Calculated properties

1. triclinic Pt$_{4}$Ge$_{3}$Sb$_{2}$Te$_{3}$ (P1): r2SCAN+rVV10 volumetric mass density 10.62 g/cm³, energy relative to competing phases 20 meV/atom, cohesion energy 4.64 eV atom⁻¹
2. tetragonal Nb$_{3}$Tc$_{4}$ZnSi (I4mm): GGA-PBEsol volumetric mass density 9.49 g/cm³, energy relative to competing phases 90 meV/atom, Fermi-level density of states 0.45 per eV per atom
3. triclinic Pd$_{4}$Pt$_{16}$As$_{5}$Se$_{11}$ (P1): r²SCAN volumetric mass density 11.86 g/cm³, energy relative to competing phases 33 meV/atom, cohesion energy 4.52 eV atom⁻¹, Fermi-level density of states 0.35 per eV per atom
4. rhombohedral NiMn$_{2}$F$_{6}$ (R3): r2SCAN+U volumetric mass density 3.87 g/cm³, energy relative to competing phases 60 meV/atom
5. Cd3Se4 (C222): r2SCAN+rVV10 volumetric mass density 5.90 g/cm³, energy relative to competing phases 139 meV/atom, cohesion energy 2.60 eV atom⁻¹, Fermi-level density of states 0.02 per eV per atom
6. trigonal Mg$_{3}$Te$_{2}$I$_{2}$ (P$\bar{3}$m1): r2SCAN+rVV10 volumetric mass density 4.67 g/cm³, energy relative to competing phases 15 meV/atom, cohesion energy 3.01 eV atom⁻¹
7. orthorhombic Li$_{3}$Zr$_{2}$NbIrPt$_{2}$Ga$_{3}$ (Imm2): r²SCAN volumetric mass density 9.87 g/cm³, energy relative to competing phases 14 meV/atom, cohesion energy 4.95 eV atom⁻¹
8. cubic W$_{2}$Si$_{3}$O$_{12}$ (P2$_{1}$3): r²SCAN volumetric mass density 4.29 g/cm³, cohesion energy 6.38 eV atom⁻¹
9. hexagonal Ba$_{3}$MoN$_{3}$ (P6$_{3}$/m): r²SCAN volumetric mass density 5.31 g/cm³, energy relative to competing phases 20 meV/atom, cohesion energy 4.64 eV atom⁻¹, Fermi-level density of states 0.13 per eV per atom
10. cubic Ag$_{3}$Hg (Pm$\bar{3}$m): r²SCAN volumetric mass density 11.89 g/cm³, energy relative to competing phases 10 meV/atom, cohesion energy 2.25 eV atom⁻¹, Fermi-level density of states 0.27 per eV per atom [experiment: Ag3Hg (luanheite): density 12.57 g/cm³ (from X-ray cell)]
11. trigonal YCuSeS (P3m1): r²SCAN volumetric mass density 5.10 g/cm³, energy relative to competing phases 33 meV/atom, cohesion energy 4.86 eV atom⁻¹
12. triclinic CsNiO$_{2}$ (P1): r2SCAN+U volumetric mass density 4.39 g/cm³
13. triclinic As$_{2}$O$_{2}$S (P1): r2SCAN+rVV10 volumetric mass density 3.73 g/cm³, energy relative to competing phases 11 meV/atom, cohesion energy 3.89 eV atom⁻¹
14. hexagonal TiNb$_{3}$O$_{6}$ (P6$_{3}$22): r2SCAN+U volumetric mass density 6.05 g/cm³, energy relative to competing phases 28 meV/atom
15. Ba4In8AsP7 (P3m1): r2SCAN+rVV10 volumetric mass density 5.22 g/cm³, energy relative to competing phases 8 meV/atom, cohesion energy 3.66 eV atom⁻¹
16. monoclinic V$_{3}$SbO$_{10}$ (Pc): r2SCAN+rVV10 volumetric mass density 4.00 g/cm³, energy relative to competing phases 15 meV/atom, cohesion energy 5.54 eV atom⁻¹
17. ThZrRu2 (Fm-3m): GGA-PBEsol volumetric mass density 11.40 g/cm³, energy relative to competing phases 201 meV/atom, Fermi-level density of states 0.67 per eV per atom
18. orthorhombic SrMnVO$_{5}$ (Pbam): r²SCAN volumetric mass density 4.64 g/cm³, energy relative to competing phases 42 meV/atom, cohesion energy 5.68 eV atom⁻¹
19. NaLaAuBi (F-43m): r2SCAN+rVV10 volumetric mass density 8.66 g/cm³, cohesion energy 3.69 eV atom⁻¹
20. Cu2O (P6422): r²SCAN volumetric mass density 6.56 g/cm³, energy relative to competing phases 283 meV/atom, cohesion energy 3.77 eV atom⁻¹ [experiment: Cu2O (Pn-3m): cohesive energy 3.7721 eV per atom (0 K); Cu2O (phase not stated): density 6 g/cm³ (cubic crystals)]
21. monoclinic KVTeO$_{6}$ (Cc): r2SCAN+U volumetric mass density 4.18 g/cm³, energy relative to competing phases 8 meV/atom
22. TaNbB4 (P6/mmm): r²SCAN volumetric mass density 9.57 g/cm³, energy relative to competing phases 34 meV/atom, cohesion energy 7.25 eV atom⁻¹, Fermi-level density of states 0.32 per eV per atom
23. orthorhombic ZnSiO$_{3}$ (zinc metasilicate) (Pnma): r²SCAN volumetric mass density 5.69 g/cm³, energy relative to competing phases 229 meV/atom, cohesion energy 5.19 eV atom⁻¹ [experiment: ZnSiO3 (amorphous): density 3.86 g/cm³ (glass)]
24. orthorhombic Hg$_{2}$ZnS$_{3}$ (Imm2): r2SCAN+rVV10 volumetric mass density 6.69 g/cm³, energy relative to competing phases 38 meV/atom, cohesion energy 2.51 eV atom⁻¹
25. trigonal K$_{2}$C$_{6}$F (P$\bar{3}$m1): r²SCAN volumetric mass density 2.21 g/cm³, energy relative to competing phases 33 meV/atom, cohesion energy 6.02 eV atom⁻¹, Fermi-level density of states 0.23 per eV per atom
26. orthorhombic HgAs$_{2}$ (Pna2$_{1}$): r²SCAN volumetric mass density 7.04 g/cm³, cohesion energy 2.03 eV atom⁻¹
27. trigonal In$_{2}$SnTe$_{3}$ (P$\bar{3}$m1): r2SCAN+rVV10 volumetric mass density 6.63 g/cm³, energy relative to competing phases 47 meV/atom, cohesion energy 3.03 eV atom⁻¹, Fermi-level density of states 0.46 per eV per atom
28. zinc-blende ZnS (F-43m), no spin: r2SCAN+rVV10 volumetric mass density 4.18 g/cm³, cohesion energy 3.35 eV atom⁻¹ [experiment: ZnS (sphalerite, F-43m): density 4.09 g/cm³; ZnS (zinc blende, F-43m): cohesive energy 609 kJ/mol]
29. BiSbTe2Se2 (Cm): r2SCAN+rVV10 volumetric mass density 6.61 g/cm³, energy relative to competing phases 35 meV/atom, cohesion energy 2.86 eV atom⁻¹
30. KBaNb2O6 (Fm-3m): r²SCAN volumetric mass density 5.73 g/cm³, energy relative to competing phases -3 meV/atom, cohesion energy 6.26 eV atom⁻¹, Fermi-level density of states 0.19 per eV per atom
31. BaTa3S7 (P-6): GGA-PBEsol volumetric mass density 6.36 g/cm³, energy relative to competing phases 108 meV/atom, Fermi-level density of states 0.53 per eV per atom
32. hexagonal Li$_{3}$Cu$_{3}$Ag (P$\bar{6}$m2): r²SCAN volumetric mass density 5.49 g/cm³, energy relative to competing phases 37 meV/atom, cohesion energy 2.80 eV atom⁻¹, Fermi-level density of states 0.30 per eV per atom